Calculated properties

YLaSi2 in Amm2, orthorhombic was studied in DFT-LDA, where its calculated band-gap energy equals 0.00 eV.

Within vdW-DF-cx, TlGa3Al2N6 in P3m1, trigonal (remark: doubtful: the gap is so narrow that the bands may be crossed or inverted) is found to have a calculated band-gap energy of 0.07 eV.

Within HSE, K2TiH6 in P-62m is found to have a calculated band-gap energy of 4.12 eV.

Experiment gives SrSe (Fm-3m) an optical gap of 3.73 eV (NaCl type, 300 K, absorption edge). rock-salt SrSe in Fm-3m was studied in PBE0, where its calculated band-gap energy equals 3.71 eV.